Computed values

## Si-alloyed anatase TiO2 with 1 Si on the Ti sublattice per 8 formula units, (001) film at 0% biaxial strain, space group P-42m
r2SCAN+rVV10 results
remark: not checked against measurements
effective coordination number (ECoN) of Si: 6
max. Si displacement from ideal site: 0.00 Å
max. O displacement from ideal site: 0.19 Å

## monoclinic (P21/c) HfO2 with Si on 3.12% of the cation sites and Sn on 3.12% of the cation sites, stress-free, one quasi-random Hf30SiSnO64 cell
r2SCAN+rVV10 results
Si effective coordination number: 4.9
mean bond length at Si sites: 1.791 Å
Hf effective coordination number: 6.6
mean bond length at Hf sites: 2.119 Å
Sn effective coordination number: 6.2
mean bond length at Sn sites: 2.091 Å

## antipolar orthorhombic (Pbca) HfO2 with Si on 6.25% of the cation sites, clamped to the polar phase's (001) plane at -1% biaxial strain, in its own lowest orientation, one quasi-random Hf30Si2O64 cell
r2SCAN+rVV10 results
Si effective coordination number: 4.7
mean bond length at Si sites: 1.765 Å
Hf effective coordination number: 6.8
mean bond length at Hf sites: 2.130 Å
O effective coordination number: 3.2
mean bond length at O sites: 2.087 Å

## tetragonal (P42/nmc) ZrO2 with Si on 6.25% of the cation sites, with the dopants filling adjacent cation planes in turn, normal to the polar phase's b axis, stress-free, Zr30Si2O64 cell
r2SCAN+rVV10 results
Si effective coordination number: 4.0
mean bond length at Si sites: 1.666 Å
Zr effective coordination number: 6.7
mean bond length at Zr sites: 2.153 Å
O effective coordination number: 3.1
mean bond length at O sites: 2.087 Å